Calculated properties

1. ScMnSi (P6̄2m): DFT (r2SCAN) net magnetic moment μ 0.0 μ_B/atom
2. Ce₂PuO₄Te (P4/mmm): r2SCAN+U net magnetic moment μ 0.8 μ_B/atom